Calculated properties

| Compound | Symmetry | System | Theory | Remark | Result |
|---|---|---|---|---|---|
| Sn6CuAu5 | R-3, No. 148 | neutral nitrogen interstitial, 24-atom simulation cell | GGA-PBEsol | - | density of states within about 0.4 eV of the Fermi energy 0.366 states/eV per atom |
| Cu3Se2 | Cmm2, No. 35 | phosphorus on the selenium site (8-fold site), 1/12 substitution | r2SCAN meta-GGA | - | density of states within about 0.4 eV of the Fermi energy 0.470 states/eV per atom |
| Ga3NPAs | P3m1 | Si substituting for P, 1 in 4 | GGA-PBE | - | density of states within about 0.4 eV of the Fermi energy 0.149 states/eV per atom |
| MoGeSi | I4mm, No. 107 | neutral molybdenum vacancy, 27-atom simulation cell | GGA-PBE | - | density of states within about 0.4 eV of the Fermi energy 0.195 states/eV per atom |
| NiPtFe | P3m1, No. 156 | cobalt on the iron site, 25% Co-doped, under -1% (0001) epitaxial strain | RPBE | - | density of states within about 0.4 eV of the Fermi energy 0.935 states/eV per atom; spin polarisation near the Fermi level -59.23 %; total magnetic moment per cell 14.2 μB; highest spin moment of any atom 2.875 μB |
| hcp Au | P63/mmc | Pt substituting for Au, 1 in 36 | r2SCAN+rVV10 | - | density of states within about 0.4 eV of the Fermi energy 0.261 states/eV per atom |
| TiZr2HfSi4 | Pm, No. 6 | - | LAK | - | density of states within about 0.4 eV of the Fermi energy 0.298 states/eV per atom |
| Ti3TaSi4 | Pmmm, No. 47 | niobium on the titanium site (site 1 of 3), 1/12 substitution | r2SCAN meta-GGA | - | density of states within about 0.4 eV of the Fermi energy 0.548 states/eV per atom |
| Hf3WO8 | C222, No. 21 | - | GGA-PBEsol | doubtful | density of states within about 0.4 eV of the Fermi energy 0.498 states/eV per atom |
| B2 RhY | - | iridium on the rhodium site, 25% Ir-doped | r2SCAN meta-GGA | doubtful: the k-mesh, or the interpolation on it, may be too coarse | density of states within about 0.4 eV of the Fermi energy 0.443 states/eV per atom |
| CoCuAl | F-43m | - | SCAN | - | density of states within about 0.4 eV of the Fermi energy 0.910 states/eV per atom; spin polarisation near the Fermi level -55.88 %; highest spin moment of any atom 1.622 μB |
| Pt5PdGeSi5 | P4mm, No. 99 | - | GGA-PBE | - | density of states within about 0.4 eV of the Fermi energy 0.173 states/eV per atom |
| rock salt TaC | Fm-3m, No. 225 | neutral hydrogen interstitial, 32-atom simulation cell | GGA-PBE | - | density of states within about 0.4 eV of the Fermi energy 0.299 states/eV per atom |
| SnMoS2Se2 | P3m1 | - | rVV10 | - | density of states within about 0.4 eV of the Fermi energy 0.285 states/eV per atom |
| kotulskite (PdTe) | - | neutral native palladium interstitial, 32-atom simulation cell | GGA-PBE | - | density of states within about 0.4 eV of the Fermi energy 0.516 states/eV per atom |
| In3NPAs | P3m1, No. 156 | neutral nitrogen vacancy, 24-atom simulation cell | GGA-PBE | - | density of states within about 0.4 eV of the Fermi energy 0.192 states/eV per atom |